At the DFT (r2SCAN) level, a (0001)-oriented D88 Zr₅Si₃ surface shows a work function of 3.24 eV.

According to DFT (r2SCAN), a (102)-oriented Ba1 Mg4 Si3 surface in P4/mmm has a work function of 3.47 eV.

At the DFT (r2SCAN) level, the (100) surface of Ti5Sn in Cmmm shows a work function of 3.95 eV.

At the DFT (r2SCAN) level, the (201) surface of MgNi4As2 in P42/mnm (no spin) shows a work function of 4.54 eV.

At the DFT (r2SCAN) level, a (210)-oriented Ca1 Mg1 Pd1 surface in Pnma shows a work function of 3.31 eV.

At the r2SCAN+rVV10 level, the (201) surface of CaPdSb in Pnma shows a work function of 3.52 eV.

According to DFT (r2SCAN), a (31-1)-oriented Al2 Ga2 Mn3 surface in C2/m has a work function of 4.44 eV.

At the DFT (r2SCAN) level, a (10-11)-oriented Co3 Mn2 Si1 surface in P6₃/mmc shows a work function of 3.96 eV.

At the DFT (r2SCAN) level, a (10-10)-oriented C40 TaSi₂ surface shows a work function of 4.02 eV. In experiments on TaSi2 (P6222), the work function is 4.71 eV (298 K).

At the DFT (r2SCAN) level, the (111) surface of YAl in Pm-3m shows a work function of 3.63 eV.

At the DFT (r2SCAN) level, a (112)-oriented Mn1 Pt6 Zr1 surface in P4/mmm shows a work function of 5.05 eV.

According to DFT (r2SCAN), a (112)-oriented Co2 Ga4 Mn1 surface in P4/mmm has a work function of 4.62 eV.